Calculated properties

formula; space group; theory; result; lab value
orthorhombic FeLi2Cl4; Imma; r2SCAN+U; "ρ 2.51 g/cc; energy relative to the most stable decomposition products -7 meV/atom"; -
CrO2; Pnma; r2SCAN+U; "largest site-resolved magnetic moment 1.88 μ_B; magnetization 0.75 T; modulus of the electron spin polarization P(EF) 100 %; energy of the lowest non-ferromagnetic order relative to the ferromagnetic state 68 meV per magnetic atom"; CrO2 (P42/mnm): saturation magnetisation = 0.647 T (298 K)
KPt2Pb; R-3m; r2SCAN+rVV10; net magnetization 0.00 Bohr magnetons per atom; -
Ni3Ge; Fm-3m; r2SCAN; cell volume per atom 11.1 Å³/atom; -
GaAgTl2F6; Fm-3m; HSE06; "theoretical minimum direct band gap 4.71 eV; ρ 7.01 g/cc; energy relative to the most stable decomposition products -21 meV/atom"; -
Na2ZrS3; C2/m; HSE06; theoretical minimum direct band gap 2.85 eV; -
In4Pt; I41/amd; PBE; net magnetization 0.00 Bohr magnetons per atom; -
Re5V3B4; Amm2; r2SCAN; cell volume per atom 11.1 Å³/atom; -
Be2Sc2C2S; R-3m; r2SCAN; heat of formation -0.98 eV atom⁻¹; -
Cu2Co15Lu2; C2/m; r2SCAN; heat of formation -0.05 eV atom⁻¹; -
CdSm2Ge2; P4/mbm; PBE; cell volume per atom 23.8 Å³/atom; -
Hg3MgSe4; P-4m2; r2SCAN+rVV10; "G 13.5 GPa; Young's modulus 37.4 GPa"; -